formula & space group & method & result \\
\hline
Sc2B3H & R-3m & DFT (PBEsol) & electrical resistivity due to phonon scattering at 300 K along the least resistive direction 11.16 micro-ohm cm; maximum-to-minimum directional resistivity ratio 1.34; electron-phonon resistivity at 77 K in the Ziman approximation 0.46 micro-ohm cm; temperature coefficient of resistivity (TCR) due to electron-phonon scattering at 300 K 0.532 % per K; Drude scattering time τ at 300 K 19.5 fs; PBEsol plasma energy 4.54 eV \\
TiTa2C2 & R-3m & DFT (PBEsol) & electrical resistivity due to phonon scattering at 300 K along the least resistive direction 15.87 micro-ohm cm; maximum-to-minimum directional resistivity ratio 1.06; square-wire resistivity ρ (w = 8 nm, T = 300 K) 44.4 micro-ohm cm \\
CaAg2Ge2 & I4/mmm & r2SCAN meta-GGA & electrical resistivity due to phonon scattering at 300 K along the least resistive direction 8.43 micro-ohm cm; maximum-to-minimum directional resistivity ratio 1.70; r2SCAN electron-phonon resistivity at 77 K in the Ziman approximation 2.07 micro-ohm cm; temperature coefficient of resistivity (TCR) due to electron-phonon scattering at 300 K, calculated with r2SCAN 0.35 % per K; electron transport lifetime τ_tr at 300 K (Drude model, r2SCAN) 14.4 fs; r2SCAN plasma frequency 5.40 eV \\
Li2AuIn & F-43m & DFT (PBEsol) & electrical resistivity due to phonon scattering at 300 K along the least resistive direction 8.90 micro-ohm cm; maximum-to-minimum directional resistivity ratio 1.00; electron-phonon resistivity at 77 K in the Ziman approximation 1.67 micro-ohm cm; temperature coefficient of resistivity (TCR) due to electron-phonon scattering at 300 K 0.36 % per K; Drude scattering time τ at 300 K 9.8 fs; PBEsol plasma energy 7.48 eV \\
Ti2CSe & P63/mmc & DFT (PBEsol) & electrical resistivity due to phonon scattering at 300 K along the least resistive direction 16.99 micro-ohm cm; maximum-to-minimum directional resistivity ratio 1.20; electron-phonon resistivity at 77 K in the Ziman approximation 1.01 micro-ohm cm; temperature coefficient of resistivity (TCR) due to electron-phonon scattering at 300 K 0.47 % per K; Drude scattering time τ at 300 K 38.2 fs; PBEsol plasma energy 2.67 eV \\
Pd2CuBe & Fm-3m & DFT (PBEsol) & electrical resistivity due to phonon scattering at 300 K along the least resistive direction 3.85 micro-ohm cm; maximum-to-minimum directional resistivity ratio 1.00; electron-phonon resistivity at 77 K in the Ziman approximation 0.48 micro-ohm cm; temperature coefficient of resistivity (TCR) due to electron-phonon scattering at 300 K 0.39 % per K; Drude scattering time τ at 300 K 36.3 fs; PBEsol plasma energy 5.91 eV \\
PdAu & P-6m2 & r2SCAN meta-GGA & electrical resistivity due to phonon scattering at 300 K along the least resistive direction 5.43 micro-ohm cm; maximum-to-minimum directional resistivity ratio 1.15; r2SCAN electron-phonon resistivity at 77 K in the Ziman approximation 1.07 micro-ohm cm; temperature coefficient of resistivity (TCR) due to electron-phonon scattering at 300 K, calculated with r2SCAN 0.35 % per K; electron transport lifetime τ_tr at 300 K (Drude model, r2SCAN) 25.4 fs; r2SCAN plasma frequency 5.82 eV \\
Mg6CdIn & P-6m2 & r2SCAN meta-GGA & electrical resistivity due to phonon scattering at 300 K along the least resistive direction 8.61 micro-ohm cm \\
Pt4ZnInSi & P4/mmm & r2SCAN meta-GGA & electrical resistivity due to phonon scattering at 300 K along the least resistive direction 4.12 micro-ohm cm; maximum-to-minimum directional resistivity ratio 1.79; r2SCAN electron-phonon resistivity at 77 K in the Ziman approximation 1.05 micro-ohm cm; temperature coefficient of resistivity (TCR) due to electron-phonon scattering at 300 K, calculated with r2SCAN 0.358 % per K; electron transport lifetime τ_tr at 300 K (Drude model, r2SCAN) 19.0 fs; r2SCAN plasma frequency 6.64 eV \\
Na4AlGe & P4/nmm & DFT (PBEsol) & electrical resistivity due to phonon scattering at 300 K along the least resistive direction 9.86 micro-ohm cm; maximum-to-minimum directional resistivity ratio 15.10; electron-phonon resistivity at 77 K in the Ziman approximation 2.79 micro-ohm cm; temperature coefficient of resistivity (TCR) due to electron-phonon scattering at 300 K 0.35 % per K; Drude scattering time τ at 300 K 29.3 fs; PBEsol plasma energy 3.42 eV \\
L12 ThRh3 & - & DFT (PBEsol) & electrical resistivity due to phonon scattering at 300 K along the least resistive direction 11.51 micro-ohm cm; maximum-to-minimum directional resistivity ratio 1.00; electron-phonon resistivity at 77 K in the Ziman approximation 2.00 micro-ohm cm; temperature coefficient of resistivity (TCR) due to electron-phonon scattering at 300 K 0.35 % per K; Drude scattering time τ at 300 K 12.3 fs; PBEsol plasma energy 5.88 eV \\
YCu3Al2 & Cmmm & r2SCAN meta-GGA & electrical resistivity due to phonon scattering at 300 K along the least resistive direction 10.19 micro-ohm cm; maximum-to-minimum directional resistivity ratio 1.19; r2SCAN electron-phonon resistivity at 77 K in the Ziman approximation 1.61 micro-ohm cm; temperature coefficient of resistivity (TCR) due to electron-phonon scattering at 300 K, calculated with r2SCAN 0.373 % per K; electron transport lifetime τ_tr at 300 K (Drude model, r2SCAN) 13.9 fs; r2SCAN plasma frequency 5.58 eV \\